Q: What does LAK give for NbCu3 (space group Fm-3m, no. 225)?
A: The formation enthalpy is 0.13 eV atom⁻¹.

Q: What does SCAN give for Cd2LaInSi (space group I4mm) (remark: doubtful: it includes the strain energy of another functional's geometry)?
A: The formation enthalpy is -0.37 eV atom⁻¹.

Task: estimate the PBEsol result for TiMnPtIn (space group F-43m, no. 216) (remark: doubtful).
Answer: formation enthalpy -0.32 eV atom⁻¹

Q: What does r2SCAN give for MnV2Te4 (space group Cm, no. 8) (remark: doubtful: it includes the strain energy of another functional's geometry)?
A: The formation enthalpy is -0.38 eV atom⁻¹.

Q: What does SOGGA give for BaCa6 (space group R-3) (remark: doubtful: it includes the strain energy of another functional's geometry)?
A: The formation enthalpy is 0.02 eV atom⁻¹.

Q: What does mBEEF give for MnCr4Ir4 (space group Imm2, no. 44) (remark: not the ground state; doubtful: it includes the strain energy of another functional's geometry)?
A: The formation enthalpy is 0.08 eV atom⁻¹.

Q: What does vdW-DF-C09 give for Ba2Rh2Zn (space group R-3m) (remark: doubtful: it includes the strain energy of another functional's geometry)?
A: The formation enthalpy is -0.20 eV atom⁻¹.

In the lab, PuF3 (P-3c1) shows a formation enthalpy of -1569 kJ/mol.
Q: What does SevenNet-l3i5 (machine-learned potential) give for PuF3 (space group P63/mmc)?
A: The formation enthalpy is -3.73 eV atom⁻¹.

Task: estimate the r2SCAN+D4 result for Ag2Cu5 (space group I4/mmm, no. 139) (I4/mmm starting geometry).
Answer: formation enthalpy 0.06 eV atom⁻¹

Task: estimate the rVV10 result for Pt6TeSe7 (space group Cm, no. 8).
Answer: formation enthalpy -0.30 eV atom⁻¹

Q: What does HSE06 give for Y4Hf3Zr3O18 (space group Cm) (remark: doubtful: it includes the strain energy of another functional's geometry)?
A: The formation enthalpy is -3.57 eV atom⁻¹.

Task: estimate the optB86b-vdW result for CrMo3C2N2 (space group P-6m2, no. 187).
Answer: formation enthalpy -0.38 eV atom⁻¹

Q: What does MS0 give for YCo2Ge2 (space group I4/mmm, no. 139) (remark: doubtful: it includes the strain energy of another functional's geometry)?
A: The formation enthalpy is -0.69 eV atom⁻¹.

Experimentally, GaAs (zincblende, F-43m) has a formation enthalpy of -74 kJ/mol.
Task: estimate the PBEsol result for B1 gallium arsenide.
Answer: formation enthalpy -0.04 eV atom⁻¹

Task: estimate the PET-OMAD-S (machine-learned potential) result for Zr4SeS5Te2 (space group P1, no. 1) (remark: doubtful: it includes the strain energy of another functional's geometry).
Answer: formation enthalpy -1.38 eV atom⁻¹

Task: estimate the PET-OMAD-S (machine-learned potential) result for YLuC3N6 (space group Cm).
Answer: formation enthalpy -0.73 eV atom⁻¹